DFT results

3C-SiC in F-43m, B on C's site, in its lowest form at each charge by r2SCAN (remark: not checked against measurements) → lowest principal elastic dipole moment at charge 0 (positive sign: defect expands the lattice) 1.7 eV, second-largest principal component of the elastic dipole tensor for charge state 0 (positive if the defect expands the lattice) 9.5 eV, maximum eigenvalue of the elastic dipole tensor Pij for q = 0 (positive = expansive) 9.5 eV
gas-phase elimination of atomic hydrogen from FeH(CO)⁺ yielding Fe(CO)⁺ by ωB97M-V//ωB97X-D3(BJ) (remark: not checked against measurements) → dissociation energy D_0 1.93 eV
the reaction SiFI2* → SiI2* + F* on Si-terminated TaSi2(10-12) by RPBE//rev-vdW-DF2 (remark: not checked against measurements) → reaction energy for separately adsorbed reactants and products 0.16 eV
ordered Hf0.5Zr0.5O2 in Pc, N_O–C_O center, chemically ordered alloy, most stable configuration at every charge state by HSE06 (remark: its two charges lie on unlike sites or axes; not checked against measurements) → transition level ε(+1/+3) measured from the VBM 2.95 eV, pressure coefficient of the (+3/+1) charge transition level with respect to the valence band edge -7 meV/GPa, d[EC − ε(+3/+1)]/dP 18 meV/GPa
an O vacancy with added F near the interface of amorphous HfO2 on amorphous In2O3, 5.4 Å into the amorphous HfO2 from interface 1 by HSE06 (remark: one site in one model; a nearby site is lower; a lower state of another sort isn't counted; a lower structure may be missing; not checked against measurements) → EB, positive when bound, relative to interstitial F 5.1 Å deep in amorphous HfO2, EF = E_VBM of amorphous In2O3 2.96 eV, fluorine binding energy with respect to interstitial F 5.1 Å into amorphous HfO2 (positive = bound), Fermi level in the middle of the amorphous In2O3 band gap 2.96 eV, binding energy (positive if bound) relative to interstitial F 5.1 Å into the amorphous HfO2, Fermi level at the CBM of amorphous In2O3 2.96 eV
polar o-Hf0.5Zr0.5O2 with 6.25% of the cations replaced by Y and 1.56% of the O sites left vacant as compensation, (001) film, equibiaxial strain -2%, one SQS realization, cell contents Hf15Zr15Y2O63 by HSE06 on r2SCAN+rVV10 geometries (remark: not checked against measurements) → theoretical Eg (counting any defect levels) 4.91 eV
a-Al2O3 with an OH site density of 7.2 sites/nm², reaction GaMe3 → GaMe2* + Me* (GaMe3 = trimethylgallium), 1.11 nm² surface unit cell, gas-phase pressure of 10 Pa by transition-state theory on HSE06-D3(BJ)//r2SCAN+rVV10 (remark: r2SCAN+rVV10 missed its lab check on sticking probabilities; includes a surface proton's move; one patch of a glass that a learned potential made; other bonds change too; the product can fall back, so it assumes a further step that takes 1 s; the slab has a lower form; with estimated vibrations) → log10 of the net rate per site in s⁻¹ at 150 °C, ignoring competing reactions -7.4, log10 of the net rate per site in s⁻¹ at 250 °C, ignoring competing reactions -8.0, log10 of the net rate per site in s⁻¹ at 350 °C, ignoring competing reactions -9.0, log10 of the net rate per site in s⁻¹ at 450 °C, ignoring competing reactions -9.8
aqueous reaction of HF with Si(NH2)3–NHSiH3 (a molecular model of silicon nitride) to cleave the Si–N linkage, 3 extra explicit H2O, [etchant] = 1 M, associative pathway by ωB97M-V/SMD//B3LYP-D4 (remark: this method missed its lab check; probably overstates the barrier, as another protonated group would leave first; ωB97M-V's Si-N barriers are far below those from measured etch rates) → ΔG‡(25 °C, largest rise from reactants or any earlier minimum) 61.5 kJ mol⁻¹, common logarithm of the transition-state theory (TST) rate per bond per second in 1 molar etchant at 25 °C 2.0
Ir2Si in Pnma, r2SCAN cell and atomic positions, with c > a > b by r2SCAN + spin-orbit coupling + Boltzmann transport with a constant mean free path (remark: not checked against measurements) → transverse ordinary magnetoresistance Δρ/ρ0 (three-axis mean, B × mean free path = 100 T·nm) 2.0 %, transverse ordinary magnetoresistance Δρ/ρ0 (three-axis mean, B × mean free path = 1000 T·nm) 49 %, longitudinal orbital magnetoresistance Δρ/ρ at Bℓ = 100 T nm, averaged over three axes 0.71 %, longitudinal orbital magnetoresistance Δρ/ρ at Bℓ = 1000 T nm, averaged over three axes 17 %
bare Mo(110) slab, bis(tert-butylimido)bis(dimethylamido)molybdenum adsorbed on a full inhibitor layer of trimethoxy(propyl)silane (bound by Si(nPr)(OMe)3 → SiC5H13O2* + CH2O* + ½ H2; 2.0 per nm²), less one molecule per cell,, 1.54 nm² surface unit cell, gas-phase pressure of 10 Pa by transition-state theory on r2SCAN+rVV10 (remark: not checked against measurements; it binds more strongly between the inhibitors; rates may be too high at low temperature; with estimated vibrations) → log10 θeq of the intact molecule at 250 °C, neglecting reactions -4.8
zircon-type HfO4Si, Si_Hf center, defect charge -2, C1 point symmetry by r2SCAN → mean Si–O distance (defect Si to 2 O neighbours) 1.883 angstrom, net integrated spin magnetization 0 μB
two-atom system of uncharged Ni and Zr in free space, lowest-energy electronic solution found by scalar-relativistic r2SCAN → HOMO level at 1.2 Å separation -3.97 eV, HOMO level at 1.3 Å separation -3.26 eV, HOMO level at 1.4 Å separation -3.17 eV, HOMO level at 1.5 Å separation -3.52 eV, HOMO level at 1.6 Å separation -3.54 eV, HOMO level at 1.8 Å separation -3.58 eV
hcp Ru(0001) / 7 atomic planes of hcp Ti(0001) / hcp Ru(0001) junction, bottom-up layer order, 16:13:16 surface meshes in the common cell, largest strain 1.5%, in-plane misorientation of close-packed rows 14° between layers 1 and 2 and 14° between layers 2 and 3 by PBEsol + Landauer transport (remark: the same calculation in r2SCAN missed its lab check on sharp joins of pure metals; an idealized interface) → areal resistance 2.49 fΩ m², 1 − T̄ (T̄ = mean electron transmission probability) 80.6 %, ballistic Landauer conductance per unit area 0.3243 ×10¹⁵ S/m²
amorphous Si3N4 with 4.3×10¹⁴ cm⁻² NH2 and 4.3×10¹⁴ cm⁻² NH, reaction [C3H4F3S]* + MoO2Cl2 → Cl* + [C3H4F3S]MoO2Cl at a full inhibitor layer of CF3C2H4SH (bound by CF3C2H4SH + NH2* → C3H4SF3* + NH3; 3.4 per nm²), less one molecule per cell,, supercell area of 1.16 nm² by optB88-vdW//r2SCAN+rVV10 (remark: not checked against measurements; its edge-sharing tetrahedra may be unusually reactive; one patch of a glass that a learned potential made; the by-product is still bonded; the reference layer relaxed to a lower form; the slab has a lower form) → energy change on going from the separated reactants to an intermediate that retains the by-product 0.57 eV
InGaZnO4 (amorphous, low density, 5.53 g/cm³), O atom (bonded to 2 In and 1 Zn at 1.87 to 2.08 Å), quenched, defect-free, sample ID 6 by LAK on r2SCAN geometries (remark: such values missed their lab check; a learned potential made the glass) → ¹⁷O QCC (C_Q) 4.05 MHz
an isolated pair of neutral Zr and Ba atoms, lowest electronic state found, classical scattering by the repulsive part of the potential, by centre-of-mass energy by scalar-relativistic r2SCAN (remark: not checked against measurements) → momentum-transfer cross section at 100 eV 5.75 Å², momentum-transfer cross section at 300 eV 3.60 Å², momentum-transfer cross section at 1000 eV 1.94 Å², momentum-transfer cross section at 3000 eV 1.04 Å²
gaseous MoH3Cp by ωB97X-D3(BJ) → permanent electric dipole moment (μ) 3.68 D
amorphous Ga-Zn oxide (Ga:Zn = 2:1), O atom (bonded to 1 Ga and 2 Zn; to 2 Ga and 2 Zn without the defect; 3.99 Å from the defect) at interstitial H (charge -1; as a hydroxyl; nearest metals Ga at 2.5 Å, Ga at 2.5 Å, Zn at 2.9 Å, Ga at 3.0 Å and Ga at 3.2 Å) by HSE06 on r2SCAN geometries (remark: such values missed their lab check; a learned potential made the glass; metals trap two of the electrons, and in HSE06 such forms are almost never as stable as charge +1; includes a lasting rearrangement of the glass) → ¹⁷O QCC (C_Q) 2.12 MHz
an isolated pair of neutral P and Ni atoms, lowest electronic state found, head-on collision, by centre-of-mass energy by scalar-relativistic LDA (remark: not checked against measurements) → distance of closest approach at 1 eV 1.461 angstrom, distance of closest approach at 3 eV 1.406 angstrom, distance of closest approach at 10 eV 1.279 angstrom, distance of closest approach at 30 eV 1.093 angstrom, distance of closest approach at 100 eV 0.870 angstrom, distance of closest approach at 300 eV 0.679 angstrom
loss of one H atom from adsorbed CHCHCHCHCH to the surface, forming CHCHCCHCH* and H*, on Al-terminated CuAl2(001) (θ phase) by harmonic transition-state theory on r2SCAN+rVV10//rev-vdW-DF2 (remark: the same calculation in rev-vdW-DF2 missed its lab check on barriers) → log10(k1/s⁻¹), forward step, T = 200 °C 3.8, log10(k1/s⁻¹), forward step, T = 300 °C 5.5, log10(k1/s⁻¹), forward step, T = 400 °C 6.7, log10 of the reverse rate coefficient in s⁻¹ per surface site at 300 °C, for unit coverages of the reacting species 5.7
baddeleyite (O2Zr), N_O center, 4e site, 3 Zr + 1 O neighbors, mean distance 2.21 Å by r2SCAN with HSE06 band edges (remark: a charge may not be stable; the host's gap may be too narrow; this method missed its lab check) → transition level ε(+2/+3) measured from the VBM 1.41 eV, transition level ε(+2/+3) measured down from the CBM 3.79 eV
rearranged, fluorinated (10-10) surface of wurtzite ZnO with fluorine on it, after exchange of 1.5 oxygen atoms per square nanometer for 2 F each, reaction O(surface) + 2 HF(g) → 2 F(surface) + H2O(g), cell area 1.34 nm² by rev-vdW-DF2//r2SCAN+rVV10 (remark: not checked against measurements; a rebuilt layer, which a real surface needn't reach) → mean energy of reaction for building up this coverage from zero -1.28 eV, interval-averaged reaction energy (coverage from 0.7/nm² to the current coverage) -1.34 eV
the gas-phase ion-pair formation e⁻ + PtF3 → PtF2⁺ + F⁻ + e⁻ by ωB97M-V//ωB97X-D3(BJ) (remark: not checked against measurements) → thermochemical threshold at 0 K 10.32 eV
hydroxylated m-HfO2(001) surface at a bridging OH coverage of 7.6 nm⁻², band of the O-H stretch of weakly hydrogen-bonded OH bonded to two Hf (2 modes per cell) at the reacting site after the step O-H* + HfCl4 → O-HfCl3* + HCl, simulation cell of 1.1 nm² by r2SCAN+rVV10 (remark: such values missed their lab check in r2SCAN+rVV10; the product may have lower forms) → lowest harmonic normal-mode frequency within the band 3738 cm-1, maximum harmonic wavenumber among the band's modes 3750 cm-1
Al substituting for Hf paired with an O vacancy at the 180° domain wall on (100) in polar orthorhombic (Pca2₁) HfO2, defect complex of charge +1 at (0, 0, 0) and (0.25, -0.25, -0.25) in the paraelectric parent cell, 3-coordinated O site, one per 51 Å² of wall, tetragonal pattern unreversed, polar layers unshifted, oxygen staying within its cation tetrahedron as the wall advances by r2SCAN+rVV10 (remark: not checked against measurements; the wall slides freely from some places; the fixed cell favours places midway through a step; depends on the cell's width; uncorrected for its images' field, which can attract the wall) → highest overall energy barrier for domain-wall motion past the defect in the easier direction 0.665 eV, overall activation energy for the domain wall to cross the defect, harder direction 1.081 eV
otherwise H-covered Si(110), band of the antisymmetric deformation of SiH3 bonded to Si (2 modes per cell) at the reacting site after the step SiH3Cl(g) → SiH3* + Cl* (at two bonded surface atoms (bare Si and bare Si)), 1.3 nm² cell by r2SCAN+rVV10 (remark: the product may have lower forms) → harmonic band position averaged over modes with intensities as weights 937 cm-1, harmonic vibrational frequency upon H-to-D isotopic substitution 672 cm-1
[Co(C2H6O7P2)(H2O)4]⁺/⁰ couple in water, ligand, in any protonation state: 1-hydroxyethane-1,1-diphosphonate by ωB97M-V/SMD//B3LYP-D4 with no outer waters and a literature proton hydration energy (remark: this method missed its lab check; the method's mean absolute error on like measurements is 0.49 V) → standard potential E° vs. SHE 2.12 V
RuSi in Pm-3m, isolated 0.21 nm thick (110) slab, thickness 1 ML, temperature 300 K, current direction [1-10] by RPBE on rescaled r2SCAN geometries (remark: not checked against measurements) → ballistic conductance per width G/W at -0.2 eV relative to the Fermi level 4.18 G₀/nm, ballistic conductance per width G/W at -0.1 eV relative to the Fermi level 4.03 G₀/nm, ballistic conductance per width G/W at +0.1 eV relative to the Fermi level 3.90 G₀/nm, ballistic conductance per width G/W at +0.2 eV relative to the Fermi level 3.81 G₀/nm
W-O bond breaking by OH⁻(aq) in WO3 modeled as a WO2(OH)-OWO2OH cluster, hydrolysis reaction, 4 additional explicit waters, etchant concentration 1 mol/L by LC-ωPBE-D3(BJ)/SMD//B3LYP-D4 (remark: this method missed its lab check; the change with temperature is unreliable; the metal has fewer neighbors than in many solids, so may react far more easily than its film; the metal may hold too few waters; ωB97M-V's barriers on metals are below measured ones; forms with a further bridge, which can be much lower, were left out) → common logarithm of the transition-state theory (TST) rate per bond per second in 1 molar etchant at 80 °C 5.1
an extra O atom in amorphous Ta4N5, in one cell, at the highest saddle of the easiest endless path, with nearby atoms Ta 1.99, Ta 2.04, Ta 2.18, Ta 2.34 Å away, without zero-point energy by RPBE on rescaled r2SCAN geometries (remark: not checked against measurements; a most stable site has a host atom moved to another place, and a lower one may have been missed; a lower path may have been missed; for H in metallic glasses such barriers are mostly above the measured ones; a learned potential made the glass) → diffusion barrier 3.33 eV
α-quartz O2Si, V_Si center, charge -3, spin 1/2, about C1 symmetry, nucleus: O with 1 Si at 1.57 Å, 2.35 Å from the atom with the most spin by HSE06 (remark: HSE06, which gave the structure, may spread the hole too far) → ¹⁷O principal hyperfine coupling constant (smallest in magnitude) -77.0 MHz, oxygen-17 hyperfine interaction tensor eigenvalue with the middle absolute value -77.2 MHz, largest-magnitude principal value of the ¹⁷O hyperfine tensor -204 MHz, core spin-polarisation contribution to A_iso(¹⁷O) 34.8 MHz
inward diffusion of H at the Si-terminated C54-TiSi2(111) surface, axes a < b < c, the most weakly bound atom of an adsorbed layer of 10.3 H atoms/nm² (7 per cell), with the others left on the surface, from its most stable site on the surface to that up to 2.15 Å deep by RPBE on rescaled rev-vdW-DF2 geometries (remark: not checked against measurements; the clean surface is partly reconstructed; the shallow and deep sites lie at nearly one depth; the layer reconstructs the surface, and other reconstructions may be lower) → overall electronic energy barrier (w/o ZPVE) 1.06 eV